Task: estimate the SevenNet-l3i5 (machine-learned potential) result for MgNi2Sc3 [P4/mmm].
Answer: bulk modulus K 68 GPa

Task: estimate the r2SCAN+D3(BJ)-ATM result for Al substituting for Si in Ti3SiO8 [P2/m] (1 in 4).
Answer: substitution energy E_sub 0.61 eV

Q: What does AM05 give for copper incorporated on the silicon sublattice in Ir2Si [Pnma] (12.5% Cu substitution)?
A: The D(E) averaged from about 0.4 eV below to about 0.4 eV above EF is 0.548 states/eV per atom.

Q: What does rVV10 give for Cu substituting for Fe in FeZrBr6 [C2/m] (1 in 4) (remark: doubtful: the moment doesn't fit the electron count, so bands are partly filled on this k-mesh)?
A: The total spin moment per cell is 3.805 μB and the largest atomic spin magnetic moment is 3.531 μB.

Q: What does r²SCAN give for scandium incorporated on the calcium sublattice in a sheet of CaO6S2 (1 of 4 replaced)?
A: The theoretical largest energy gap near the Fermi level is 5.627 eV and the theoretical HOMO-LUMO gap is 0.720 eV.

Task: estimate the r²SCAN result for a (1 0 0)-oriented surface of GaMnNiPd [I-4m2] (slab thickness = 9.5 Å).
Answer: D(E) averaged from about 0.2 eV below to about 0.2 eV above EF 0.526 states/eV per atom, DOS spin polarization near EF -15.32 % and largest atomic spin magnetic moment 4.367 μB

Q: What does PBEsol+D3 give for Cu4Pb5Sn3 [P-43m] (remark: doubtful: it includes the strain energy of another functional's geometry)?
A: The CuSn2–CuPb2 mixing energy (Fm-3m endmembers as reference) is 13.85 meV/atom.

Task: estimate the r2SCAN+rVV10 result for a two-dimensional crystal of GeSe2Sn [P2_1/c] (1-layer).
Answer: energy of cleavage 0.49 J/m2

Task: estimate the HSE06 result for a (1 0 0)-oriented surface of Co4Ir5 [I4/mmm] (slab thickness = 7.8 Å) (remark: not the ground state).
Answer: theoretical VBM–CBM gap 0.00 eV

Q: What does r²SCAN give for P substituting for Se (site 3 of 5) in Cd3Hg2Se5 [Cm] (1 in 15)?
A: The substitution energy E_sub is 2.01 eV.

Q: What does GGA-PBEsol give for the (001) surface of DySe [Fm-3m] (11.5 Å film)?
A: The E_surf is 0.62 J/m2.

Q: What does GGA-PBEsol give for rhodium incorporated on the cobalt sublattice in beta-cobalt monoaluminide (1 of 16 replaced)?
A: The D(E) averaged from about 0.4 eV below to about 0.4 eV above EF is 0.470 states/eV per atom.

Q: What does GGA-PBEsol give for indium incorporated on the magnesium sublattice (site 3 of 3) in Hf3Mg5 [P4/mmm] (1 of 20 replaced) (remark: doubtful)?
A: The substitution energy E_sub is -0.38 eV.

Task: estimate the SOGGA11 result for lutetium incorporated on the titanium sublattice (site 3 of 3) in Ba2O13Ti6 [C2/m] (1 of 12 replaced).
Answer: D(E) averaged from about 0.4 eV below to about 0.4 eV above EF 0.323 states/eV per atom

Task: estimate the MACE-MPA-0 (machine-learned potential) result for neutral zirconium on the nickel site (4-fold site) in Ge6Ni7Zr4 [Im-3m] (vs. pure elements, 34 atoms/cell).
Answer: defect formation energy 2.10 eV

Task: estimate the GGA-PBEsol result for Mn substituting for Ru (site 1 of 2) in Ba4LaRu3O12 [C2/m] (1 in 6).
Answer: substitution energy E_sub -2.06 eV